With r2SCAN, we obtain for a substitutional Ta impurity at the W site in trirutile V2WO6 (1/4 substitution) a density of states within about 0.4 eV of the Fermi energy of 0.295 states/eV per atom, a near-EF spin polarization of 98.88 %, a net spin magnetic moment per cell of 15 Bohr magnetons and a maximum local spin moment of 1.569 Bohr magnetons. Calculations on a neutral Cd vacancy defect (site 2 of 3) in Cd5MgTe6 (No. 115) (24-atom host supercell) with r2SCAN yield a theoretical electronic gap between occupied and empty levels of 0.000 eV. Calculations on the (11-20) surface of Mn3Fe3Co (R3m) (6.1 Å film) with PBEsol (remark: not the ground state; doubtful) yield a γ_surf of 3.23 J m-2. Calculations on orthorhombic nickel germanide with PBEsol yield a density of states within about 0.2 eV of the Fermi energy of 0.272 states/eV per atom. Calculations on a substitutional In impurity at the Pd site (next to 8 Pd and 4 Sc) in Pd6ScLa (No. 123) (1/24 substitution) with r2SCAN (remark: doubtful) yield a substitution energy E_sub of -0.85 eV. Calculations on a sheet of Hf4SnS10 (C2/m) (2 layers) with MS1 yield a theoretical lowest direct band-gap energy E_dir of 1.697 eV. Calculations on a neutral Sc vacancy defect in Al3Sc2YN6 (No. 164) (48-atom cell, μi = μi(pure element)) with BLYP (remark: doubtful: it includes the strain energy of another functional's geometry) yield a defect formation energy of 8.23 eV. Calculations on an Ag2YLa(110) slab (No. 225) (13.0 Å thick film) with HSE06 yield a vacuum work function of 2.97 eV.